Computed values

Compound & Symmetry & Case & Method & Result \\
\hline
Sr$_{6}$IrO & No. 162 & constrained to the Ba$_{6}$IrO lattice & PBEsol & elastic constant C$_{11}$ 13.62 GPa; elastic constant C$_{12}$ 2.72 GPa; elastic constant C$_{13}$ 1.72 GPa; elastic constant C$_{33}$ 46.04 GPa; elastic constant C$_{44}$ 2.59 GPa \\
CoNi$_{3}$Si$_{4}$ & No. 146 & biaxial ε$_{∥}$ = +3%, (11-20) plane & r2SCAN & length of lattice vector c 7.868 Å; mass density 6.403 g/cm3; average nearest-neighbor distance 2.339 Å; distance from cobalt to the closest atom in its first coordination shell 2.342 Å; longest Co bond length in the first coordination shell 2.463 Å; ε$_{⊥}$ (normal to the (11-20) plane) -2.624 % \\